Simulation summary

Within HSE06, a Ca atom occupying an Al lattice site neighboring a Ca atom occupying an Al lattice site in wurtzite aluminum nitride (charge 0, spin 1, about C1 symmetry, nucleus: Ca with 5 N at 2.16 to 2.70 Å, part of the defect, 2.27 Å from the atom with the most spin) is found to have a ⁴³Ca quadrupolar coupling constant CQ of 3.56 MHz, a η of 0.83, a ∫(ρ↑ − ρ↓) dV over the atom's Voronoi cell of 0.052 electrons, an integrated s spin density inside the atomic PAW sphere of 0.002 electrons, an integrated p spin density inside the atomic PAW sphere of 0.016 electrons and a d-orbital spin population in the atom's PAW sphere of 0.034 electrons.